ScSnO2 (space group R-3m) by DFT-HSE06 -> electronic density of states near the Fermi level (within about 0.4 eV) 0.110 states/eV per atom
Ga₃Co₄Cr (space group P4/mmm), neutral antisite cobalt on the chromium sublattice (Co_{Cr}), simulation box of 32 atoms by DFT-PBEsol -> electronic density of states near the Fermi level (within about 0.4 eV) 0.810 states/eV per atom, spin polarization around the Fermi energy 21.80 %, cell spin magnetic moment 14.36 Bohr magnetons, largest local spin magnetic moment μ_spin 1.721 Bohr magnetons
Ta₂LaKO₆ (space group Fm-3m) by mBEEF -> electronic density of states near the Fermi level (within about 0.4 eV) 0.290 states/eV per atom
ZrNi6Ge6 (space group P-31m), Al substituting for Ge (site 2 of 3), 1 in 18 by r2SCAN+SOC -> electronic density of states near the Fermi level (within about 0.4 eV) 0.611 states/eV per atom
GaInZn₂Ag₂ (space group Pm) by DFT-HSE06 -> electronic density of states near the Fermi level (within about 0.4 eV) 0.285 states/eV per atom, ΔE_mix vs. P3m1 AgZnGa and P3m1 AgZnIn 4.114 meV per atom
Pd₆YCa (space group P-6m2), neutral yttrium self-interstitial (Yᵢ), simulation box of 24 atoms by DFT-PBEsol -> electronic density of states near the Fermi level (within about 0.4 eV) 0.381 states/eV per atom
WTa (space group R3) by SG4 -> electronic density of states near the Fermi level (within about 0.4 eV) 0.895 states/eV per atom, mixing enthalpy (reference states: Ta and W, both in space group Pm-3n) -6.825 meV per atom
Sn₃NiPd₂Sc₃ (space group P-62m), neutral antisite tin on the palladium sublattice (Sn_{Pd}), simulation box of 27 atoms by HISS -> electronic density of states near the Fermi level (within about 0.4 eV) 0.331 states/eV per atom
WTe₃ (space group P2₁/m) by DFT-HSE06 -> electronic density of states near the Fermi level (within about 0.4 eV) 0.297 states/eV per atom
Co₄Hf₃Ge₄ (space group C2/m), hafnium-site tungsten (W_{Hf}) (6-fold site), substitution level 1/9 by DFT-r2SCAN -> electronic density of states near the Fermi level (within about 0.4 eV) 0.608 states/eV per atom
In₃RuBa (space group R-3m), ruthenium-site iridium (Ir_{Ru}), substitution level 1/7 by DFT-PBEsol -> electronic density of states near the Fermi level (within about 0.4 eV) 0.530 states/eV per atom
Ir₂MnHf (space group Fm-3m), iridium-site ruthenium (Ru_{Ir}), substitution level 1/16 by DFT-PBEsol -> electronic density of states near the Fermi level (within about 0.4 eV) 0.376 states/eV per atom, spin polarization around the Fermi energy 33.87 %, cell spin magnetic moment 39.09 Bohr magnetons, largest local spin magnetic moment μ_spin 3.872 Bohr magnetons